Calculated properties

1. (001)-oriented anatase TiO₂ after surface hydroxylation (4.7 × 10¹⁴ terminal OH groups/cm²), surface Ti atom (bonded to 5 O and H; 1.7 Å below the adsorbate-free surface's top heavy atom) beside intact adsorbed trisilylamine, adsorption density 0.78 nm⁻²: r2SCAN ΔSCF on r2SCAN+rVV10 geometries (remark: its lab check passed, but had no case like this; the real surface's full reconstruction is left out; its calibration, in a metal, may not carry over; less sure for a transition metal in a compound) core-level Ti 2p3/2 binding energy (from the vacuum level of the adsorbate-free surface, calibrated to one measured line) 463.44 eV